Crystal & Symmetry & Case & Functional & Yellowness b* & Chroma C* & Share of sunlight that a flat surface absorbs [%] & Transmittance of daylight through a film 200 nm thick [%] & Width of the hyperbolic range of photon energy [eV] & Contrast of the reflectance between polarisations at 555 nm [points] \\
\hline
CaMg3Co2H12 & P-4m2 & wavelength: 555, thickness: 200 & DFT (r2SCAN) & 30 & 39 & 65 & 3 & 0.00 & 5 \\